With r2SCAN+rVV10, we obtain for amorphous B:H (27 at.% H, density 2.136 g/cm³) (remark: a learned potential made the glass; the glass is under strong stress; the alloy has partly unmixed) a hydrostatic pressure of 13.8 GPa.
With r2SCAN+rVV10, we obtain for amorphous Si₀.₂₂₄C₀.₆₄₅N₀.₁₃₂:H (24 at.% H, density 1.893 g/cm³) (remark: a learned potential made the glass) a hydrostatic pressure of -1.2 GPa.
With r2SCAN+rVV10, we obtain for amorphous C56B44 at 2.501 g/cm³ (remark: a learned potential made the glass) a hydrostatic pressure of 1.6 GPa.
With r2SCAN+rVV10, we obtain for amorphous B52H23N15Si10 at 2.345 g/cm³ (remark: a learned potential made the glass) a hydrostatic pressure of 6.7 GPa.
Calculations on amorphous silicon-nitrogen-oxygen-hydrogen (55 at.% Si, 22 at.% N, 6 at.% O and 17 at.% H, density 2.617 g/cm³) with r2SCAN+rVV10 (remark: a learned potential made the glass) yield a hydrostatic pressure of 5.7 GPa.
Calculations on amorphous boron-carbon (35 at.% B and 65 at.% C, density 2.583 g/cm³) with r2SCAN+rVV10 (remark: a learned potential made the glass) yield a hydrostatic pressure of 3.2 GPa.
With r2SCAN+rVV10, we obtain for amorphous B:H (40 at.% H, density 1.435 g/cm³) (remark: a learned potential made the glass) a hydrostatic pressure of 2.7 GPa.
Calculations on amorphous silicon-carbon-oxygen-hydrogen (44 at.% Si, 19 at.% C, 7 at.% O and 30 at.% H, density 2.209 g/cm³) with r2SCAN+rVV10 (remark: a learned potential made the glass) yield a hydrostatic pressure of 0.4 GPa.
With r2SCAN+rVV10, we obtain for amorphous SiC₀.₄₀₆N₀.₁₅₆ (density 2.417 g/cm³) (remark: a learned potential made the glass) a hydrostatic pressure of -5.0 GPa.
Calculations on amorphous Si₀.₅₃₃N₀.₄₆₇:H (25 at.% H, density 2.564 g/cm³) with r2SCAN+rVV10 (remark: a learned potential made the glass) yield a hydrostatic pressure of 3.3 GPa.
Calculations on amorphous Si:H (49 at.% H, density 1.983 g/cm³) with r2SCAN+rVV10 (remark: a learned potential made the glass) yield a hydrostatic pressure of 6.1 GPa.
With r2SCAN+rVV10, we obtain for amorphous Si69H20N11 at 2.355 g/cm³ (remark: a learned potential made the glass) a hydrostatic pressure of 3.7 GPa.
Calculations on amorphous SiC₄.₈₈₂ (density 2.318 g/cm³) with r2SCAN+rVV10 (remark: a learned potential made the glass) yield a hydrostatic pressure of -4.2 GPa.
With r2SCAN+rVV10, we obtain for amorphous SiN₀.₅₁₅ (density 3.3 g/cm³) (remark: a learned potential made the glass; the glass is under strong stress) a hydrostatic pressure of 15.2 GPa.
Calculations on amorphous silicon-carbon-oxygen-hydrogen (44 at.% Si, 26 at.% C, 6 at.% O and 24 at.% H, density 2.116 g/cm³) with r2SCAN+rVV10 (remark: a learned potential made the glass) yield a hydrostatic pressure of -2.4 GPa.
Calculations on amorphous SiB₃ (density 2.494 g/cm³) with r2SCAN+rVV10 (remark: a learned potential made the glass) yield a hydrostatic pressure of -0.8 GPa.
Calculations on amorphous C29N25H23Si23 at 2.001 g/cm³ with r2SCAN+rVV10 (remark: a learned potential made the glass) yield a hydrostatic pressure of -2.0 GPa.
With r2SCAN+rVV10, we obtain for amorphous Si₀.₂₆₁C₀.₇₃₉:H (31 at.% H, density 1.798 g/cm³) (remark: a learned potential made the glass) a hydrostatic pressure of 0.2 GPa.
Calculations on amorphous Si₀.₅₁₁C₀.₂₇₈N₀.₂₁₁:H (10 at.% H, density 2.580 g/cm³) with r2SCAN+rVV10 (remark: a learned potential made the glass) yield a hydrostatic pressure of -7.7 GPa.
With r2SCAN+rVV10, we obtain for amorphous SiB₀.₆₃₉ (density 2.450 g/cm³) (remark: a learned potential made the glass) a hydrostatic pressure of -0.3 GPa.
With r2SCAN+rVV10, we obtain for amorphous silicon-nitrogen-oxygen (47 at.% Si, 43 at.% N and 10 at.% O, density 2.877 g/cm³) (remark: a learned potential made the glass) a hydrostatic pressure of -1.8 GPa.
With r2SCAN+rVV10, we obtain for amorphous C92H8 at 2.359 g/cm³ (remark: a learned potential made the glass) a hydrostatic pressure of 0.6 GPa.
Calculations on amorphous Si₀.₄₅₅N₀.₅₄₅:H (4.7 at.% H, density 2.8 g/cm³) with r2SCAN+rVV10 (remark: a learned potential made the glass) yield a hydrostatic pressure of -5.8 GPa.
With r2SCAN+rVV10, we obtain for amorphous SiC₀.₅₄₅N₀.₇₂₇ (density 2.489 g/cm³) (remark: a learned potential made the glass) a hydrostatic pressure of -8.4 GPa.